Ba2 F1 O3 V1 (Pmmn, No. 59) by r2SCAN+U => energy separation to the next valence band of the same spin 0.00 eV